{"compound": "La2Ni2GeP", "space_group": "P-6m2", "method": "HISS", "DOS near EF (about ±0.2 eV) [states/eV per atom]": 0.286}
{"compound": "InGe", "space_group": "P4/mmm, #123", "method": "PBEsol+SOC", "DOS near EF (about ±0.2 eV) [states/eV per atom]": 0.494, "avg. Fermi velocity vF [10⁵ m/s]": 11.85}
{"compound": "Co₅Ni", "space_group": "P4/mmm, #123", "method": "r²SCAN+SOC", "DOS near EF (about ±0.2 eV) [states/eV per atom]": 0.762, "max. atomic spin moment ms [μB]": 1.944, "maximum on-site orbital magnetic moment (absolute value) [μB]": 0.074}
{"compound": "TiVGe", "space_group": "I4/mmm", "method": "PBEsol", "DOS near EF (about ±0.2 eV) [states/eV per atom]": 0.565, "isotropic shear modulus μ (Hill approximation) [GPa]": 63.72, "isotropic Young's modulus in the Voigt–Reuss–Hill (VRH) scheme [GPa]": 169.2, "second-order elastic constant C11 [GPa]": 198.1, "second-order elastic constant C12 [GPa]": 176.3, "second-order elastic constant C13 [GPa]": 100.0}